DFT results

CuCdS₂ [C2/m]; WC; N(E) within ~0.2 eV of EF 0.350 states/eV per atom; average band velocity magnitude at EF 5.135 10⁵ m/s
Zr₂Fe₃Ga [P6₃/mmc]; DFT-PBE; E_f -0.39 eV per atom
LN-type ZnTiO₃, +1% uniaxial strain parallel to [1-100]; optB88-vdW; computed VBM–CBM gap 2.87 eV; vs experiment: unstrained ZnTiO3 (R-3): band gap = 3.1 eV
alpha-CaF₂, ε_biax = +1% in the (111) plane, all other strains zero; DFT-r2SCAN; computed VBM–CBM gap 7.91 eV; vs experiment: unstrained CaF2 (Fm-3m): band gap = 12.6 eV
NiO [Fm-3m], +1.2% biaxial strain in the (001) plane; PBE+U (remark: not the ground state; doubtful); maximum local spin moment 1.808 μB; vs experiment: unstrained NiO (Fm-3m): ordered moment = 2 μB (for Ni, bulk)
HfNbSi2O8 [P2], -1.2% uniaxial strain along [100]; DFT-PBE; strain energy per atom 0.812 meV/atom; uniaxial stress σ (positive in tension) -1.685 GPa
SnCdO₂ [P4mm]; DFT (LDA); average electron effective mass 0.32 mₑ
Cd₃SSe₂ [Cm], -1.5% uniaxial strain parallel to [001]; HSE06@PBE; computed VBM–CBM gap 1.55 eV
GaSc₂BN₄ [Pm]; DFT-r2SCAN; average electron effective mass 0.83 mₑ
ReNbS2Te2, sheet, +2.4% biaxial strain in its plane; DFT-r2SCAN (remark: doubtful); ionisation energy 4.40 eV
BiSb₅Se₉, freestanding sheet; WC; CBM depth below vacuum 4.95 eV
ordered Mg₀.₇₅Zn₀.₂₅Se [Cmmm]; DFT-PBEsol; B0 68 GPa
Li₄FeF₇ [F-43m]; DFT-r2SCAN; magnetic moment 0.00 μ_B/atom
CdZnSi₂O₆ [R3], +4.5% (0001) biaxial strain; GW (G0W0 from PBE); computed VBM–CBM gap 4.27 eV
YGaSc2Al2N6 [C2], at 2 GPa; DFT-PBE; a 5.379 angstrom; b-axis lattice constant 9.490 angstrom; lattice parameter c 5.371 angstrom; mass density 4.951 g/cm^3; mean nearest-neighbour (NN) spacing 2.098 angstrom; shortest Y nearest-neighbour distance 2.286 angstrom
GaAl₂P₃ [Cc], +1.2% (010) biaxial strain; PET-MAD-S 1.6+D3(BJ) (machine-learned potential); cell volume per atom 20.5 Å³ per atom